We ran PET-MAD-S 1.6 (machine-learned potential) on β-MoB2 in R-3m (at 2.5 GPa) and found that its min. optical phonon freq. at Γ (imag. as negative) is 185.1 1/cm.
We ran GGA-PBEsol on ordered Mg0.5Cd0.5Se0.5S0.5 in P1 and found that its bulk modulus B0 is 51 GPa.
We ran PET-OMAD-S (machine-learned potential) on K2Te in P4/nmm and found that its enthalpy of formation is -0.96 eV per atom.
When ordered Cd0.125Hg0.5Zn0.375S in R3m is calculated with r²SCAN, the enthalpy of formation is -0.56 eV per atom.
We ran r²SCAN on Mg2In2O5 in R3m (+1.5% strain applied along the [0001] axis) and found that its avg. transverse strain εT is -0.327 %.
We ran MEAM (force field) on B19 TiPt in Pmma (+1.12% shear strain between [100] and [010]) and found that its min. optical phonon freq. at Γ (imag. as negative) is 95.66 1/cm.
When Co5Al2 in R-3m is calculated with GGA-PBEsol, the mass density is 7.445 g/cm³, the average distance from each atom to its closest neighbor is 2.413 angstrom, the cell length a is 3.945 angstrom, the cell length c is 17.31 angstrom and the mean distance between the Co site and its first-shell neighbors is 2.550 angstrom.
When ordered LiTlS0.5Te1.5 in C2 ((001) biaxial strain, ε = -0.5%) is calculated with r²SCAN, the energy difference ΔE with respect to the unstrained lattice is 0.204 meV per atom and the average of the two in-plane principal stresses (tension taken as positive) is -0.213 GPa.